Formula, System, Functional, Shortest O_ads–Hf_surf bond distance [angstrom], Largest Δd(Co-C) on adsorption [angstrom], Largest change in C-C bond length on adsorption [angstrom], Largest Δd(C-O) on adsorption [angstrom]
"CoCp(CO)2 adsorbed on hydroxylated monoclinic HfO2(-111), with 2.3 terminal OH, 2.3 bridging OH and 2.3 H2O per nm²", "coverage 0.76 per nm², intact", r²SCAN+rVV10, 2.54, 0.041, 0.038, 0.013